We ran optB86b-vdW on Ti3VSi4 in Pmmm and found that its density of states within about 0.2 eV of the Fermi level is 0.651 states/eV per atom.